Simulation summary

1. trigonal Sc2CH2 (space group No. 164): r²SCAN interband imaginary permittivity ε″ at 0.5 eV 0.00, interband imaginary permittivity ε″ at 0.75 eV 0.00, interband imaginary permittivity ε″ at 1 eV 0.15, interband imaginary permittivity ε″ at 1.25 eV 2.3, interband imaginary permittivity ε″ at 1.5 eV 7.6, interband imaginary permittivity ε″ at 2 eV 8.4
2. tetragonal CrFe4Rh5 (space group No. 123): r²SCAN interband imaginary permittivity ε″ at 3 eV 23, interband imaginary permittivity ε″ at 5 eV 7.3
3. orthorhombic Ni2Mn3O8 (space group No. 31): r2SCAN+U shifted to the HSE06 gap na(589 nm) 2.63, refractive index at 589 nm for light polarized along b 2.70, c-axis refractive index at 589 nm 2.51
4. tetragonal KNa4CuO2S (space group No. 123): r²SCAN K 3p orbital occupancy per atom 5.9, centre of gravity of the occupied K 3p states with respect to the top of the valence band -13.25 eV, Cu 3d orbital occupancy per atom 9.5, centre of gravity of the occupied Cu 3d states with respect to the top of the valence band -1.42 eV, O 2p orbital occupancy per atom 5.3, centre of gravity of the occupied O 2p states with respect to the top of the valence band -2.47 eV